First-principles data

[HSE06] ordered In₀.₅Ga₀.₅As₀.₅P₀.₅ (space group R3m): calculated smallest direct gap = 0.693 eV
[PBE+D3(BJ)] ordered Mg₀.₅Zn₀.₅Te (space group P3m1), +1.6% biaxial strain in the (0001) plane: energy relative to the unstrained cell = 3.199 meV/atom, mean in-plane stress, positive in tension = 1.258 GPa